First-principles data

When As on Si's site in 3C-SiC (space group F-43m) (charge +1, no free-carrier scattering, 1e20 defects/cm³) is calculated with PBEsol (partly with r2SCAN force constants) + T-matrix and Boltzmann transport (remark: the same calculation in r2SCAN missed its lab check on dopants that give free carriers; the defect's scattering is probably a little low; may not be converged in the phonon mesh), the lattice thermal conductivity (T = 300 K, boundary mean free path Λ_b = 20 nm) is 30.8 W/m·K, the lattice thermal conductivity (T = 300 K, boundary mean free path Λ_b = 100 nm) is 70.3 W/m·K and the lattice thermal conductivity (T = 300 K, boundary mean free path Λ_b = 1000 nm) is 126 W/m·K. We ran DFT (r2SCAN) on a Zn atom (neighbours O at 1.90, 1.98 and 2.15 Å; H at 1.62 Å; nearest metal Ga at 2.63 Å; 1.62 Å from the defect) at an O vacancy holding one H (charge -1; as H on metal; the missing O was bonded to 2 In, 1 Ga and 1 Zn; nearest metals In at 2.1 Å, Zn at 2.1 Å, Ga at 2.1 Å, In at 2.2 Å and Zn at 3.3 Å) in amorphous multicomponent oxide with In, Ga and Zn cations in a mole ratio of 2:1:3 (remark: such values missed their lab check; a learned potential made the glass; metals trap two of the electrons, and in HSE06 such forms are almost never as stable as charge +1; includes a lasting rearrangement of the glass) and found that its ⁶⁷Zn NQCC (C_Q) is 26.7 MHz and its quadrupolar asymmetry parameter η_Q is 0.49. We ran DFT (r2SCAN) on an O atom (bonded to 2 In and 2 Zn; 3.34 Å from the defect) at interstitial H (charge -1; as H on metal; nearest metals Zn at 1.8 Å, In at 1.9 Å, Zn at 3.0 Å, Zn at 3.1 Å and In at 3.2 Å) in amorphous In-Ga-Zn oxide (In:Ga:Zn = 4:2:3) (remark: such values missed their lab check; a learned potential made the glass; usually not the lowest form at this charge) and found that its ¹⁷O C_Q is 1.84 MHz and its quadrupolar asymmetry parameter η_Q is 0.56. We ran r2SCAN-D4//ωB97X-D3(BJ) on gaseous Ge(hmds)⁻ (triplet, anion of: (bis(trimethylsilyl)amido)germanium) (remark: the singlet is spin-contaminated, so the true gap is probably about twice this) and found that its relative electronic energy of the singlet (triplet = 0) is 0.19 eV.